First-principles data

## tetragonal ordered Sn0.6Ge0.4 [I-4m2], neutral Ge-on-Sn antisite (site 2 of 3), supercell of 30 atoms
PBEsol results
mean density of states in a window of roughly ±0.4 eV centred on E_F: 0.102 states/eV per atom

## rhombohedral Ti13Mo13Si2C24 [R3], close dopant pair
PBEsol results
remark: doubtful: the cells may differ in a second way, such as a distortion that only some of them made, so their differences needn't come from the stated change
mean density of states in a window of roughly ±0.4 eV centred on E_F: 0.135 states/eV per atom

## monoclinic Co4NiPtAl6 [C2/m]
r2SCAN+rVV10 results
mean density of states in a window of roughly ±0.4 eV centred on E_F: 0.319 states/eV per atom
near-E_F spin polarization: 35.69 %
max. atomic spin moment m_s: 0.838 Bohr magnetons

## YCu3P2 [P-1], neutral Y vacancy, 24-atom cell
HSE06 results
mean density of states in a window of roughly ±0.4 eV centred on E_F: 0.166 states/eV per atom

## Hf3Ge [P1], Al substituting for Ge, 1 in 8
PBEsol results
mean density of states in a window of roughly ±0.4 eV centred on E_F: 0.896 states/eV per atom

## Ba3Zn4Ga2 [C2/m], neutral Ga-on-Zn antisite (next to 2 Ga and 1 Zn), 27-atom cell
PBEsol results
mean density of states in a window of roughly ±0.4 eV centred on E_F: 0.879 states/eV per atom

## inverse trirutile Cr2WO6 [P42/mnm], neutral Cr monovacancy, supercell of 36 atoms
PBEsol results
remark: not the ground state
mean density of states in a window of roughly ±0.4 eV centred on E_F: 0.275 states/eV per atom
near-E_F spin polarization: 93.96 %
total magnetization of the cell: 18 Bohr magnetons
max. atomic spin moment m_s: 2.282 Bohr magnetons

## rhombohedral Sr2Pt6BSb [R-3m]
LDA results
mean density of states in a window of roughly ±0.4 eV centred on E_F: 0.322 states/eV per atom

## monoclinic Ca3Pt4Si2 [C2/m], Si-site Ga, 1/6 substitution
HSE06 results
mean density of states in a window of roughly ±0.4 eV centred on E_F: 0.381 states/eV per atom

## Cu2HgGeSe2Te2 [C2], I substituting for Te, 1 in 8
optB88-vdW results
mean density of states in a window of roughly ±0.4 eV centred on E_F: 0.168 states/eV per atom

## Sr2Pt3Sn [R-3m], K substituting for Sr, 1 in 8
PBEsol results
mean density of states in a window of roughly ±0.4 eV centred on E_F: 0.438 states/eV per atom

## tetragonal Mg2AgGeTe4 [I-42m], neutral Ag monovacancy, supercell of 32 atoms
r2SCAN+D3(BJ) results
mean density of states in a window of roughly ±0.4 eV centred on E_F: 0.253 states/eV per atom

## Yb4Rh7Sb6 [Im-3m]
r2SCAN results
remark: doubtful: two programs disagree under PBEsol
mean density of states in a window of roughly ±0.4 eV centred on E_F: 3.596 states/eV per atom

## trigonal TaMo3Se7Te [P3m1], neutral Se monovacancy (site 2 of 7), supercell of 36 atoms
r2SCAN results
mean density of states in a window of roughly ±0.4 eV centred on E_F: 0.163 states/eV per atom

## tetragonal La4PdAg3 [P4/mmm], Ag-site Au (14-fold site), 1/12 substitution
AM05 results
mean density of states in a window of roughly ±0.4 eV centred on E_F: 1.032 states/eV per atom

## tetragonal SnSi4CGe4 [I-4m2], C-site B, 1/5 substitution
r2SCAN+SOC results
mean density of states in a window of roughly ±0.4 eV centred on E_F: 0.117 states/eV per atom